Calculated properties

compound & case & functional & remark & effective coordination number (ECoN) of Li & maximum displacement d_max of Li from its ideal site [Å] & ⟨La–X⟩ bond length [Å] & shortest La bond length [Å] & effective coordination number (ECoN) of La & maximum displacement d_max of La from its ideal site [Å] \\
\hline
perovskite BaTiO3 with 1 La for Ba and 1 Li for Ba in 8 formula units & lowest arrangement found, stress-free, space group P4mm & r²SCAN+rVV10 & not checked against measurements & 4 & 1.14 & 2.708 & 2.634 & 11.6 & 0.13 \\